Computed values

NaF (100) [Fm-3m] on a PrOBr (001) [P4/nmm] substrate / r²SCAN+rVV10 / ideal work of separation 0.18 J/m2 / minimum atom–atom distance between film and substrate 3.00 Å / interfacial dipole shift -0.09 eV
ErSb (100) [Fm-3m] on a MoS2 (0001) [P63/mmc] substrate / r²SCAN+rVV10 / minimum atom–atom distance between film and substrate 3.16 Å / interfacial dipole shift -0.43 eV
Ga0.6875Al0.3125Sb/AlSb0.9375P0.0625, (001) orientation, at the in-plane lattice constant of GaSb / HSE06 with spin–orbit coupling / CBO (AlSb0.9375P0.0625 relative to Ga0.6875Al0.3125Sb) 0.147 eV / VBO (Ga0.6875Al0.3125Sb relative to AlSb0.9375P0.0625) 0.360 eV / calculated band gap of Ga0.6875Al0.3125Sb 0.984 eV / calculated band gap of AlSb0.9375P0.0625 1.491 eV
CdTe/Hg0.5625Zn0.125Mg0.3125Te, (001) orientation, at the in-plane lattice constant of CdTe / HSE06 with spin–orbit coupling / CBO (Hg0.5625Zn0.125Mg0.3125Te relative to CdTe) -0.399 eV / VBO (CdTe relative to Hg0.5625Zn0.125Mg0.3125Te) -0.115 eV / calculated band gap of CdTe 1.266 eV / calculated band gap of Hg0.5625Zn0.125Mg0.3125Te 0.752 eV
1L ZrSe3 on a Pt (111) electrode / r²SCAN+rVV10 (remark: the sheet didn't stay whole) / unrelaxed interfacial cleavage energy 1.785 J/m2 / interfacial separation d_int 2.417 Å / WF of the contact 5.799 eV / ΔE_vac on adding the sheet -0.826 eV
Cmcm ScGe(010) on C2/c VS4(11-1) / r²SCAN+rVV10 / minimum atom–atom distance between film and substrate 2.40 Å / interfacial dipole shift -1.67 eV
amorphous Tm0.7Sc0.3O0.91N0.39 on GaN / dielectric-dependent PBE0 (remark: a learned potential made the glass; 4f levels left out) / calculated energy gap of the insulator 3.812 eV
GaP (110) [F-43m]/InGaN2 (100) [Pmc21] [wurtzite (11-20)] heterojunction / r²SCAN+rVV10 with HSE06 band edges / VBO (GaP relative to InGaN2) 0.29 eV / CBO (GaP relative to InGaN2) 0.90 eV